ScTi3N4 [Pm-3m]; GGA-PBEsol; calculated band gap: 0.00 eV
3C-silicon carbide, -1.2% biaxial strain in the (001) plane; GW (G0W0 from PBE); calculated band gap: 2.10 eV [lab value: unstrained SiC (3C, F-43m): band gap 2.2 eV (298 K)]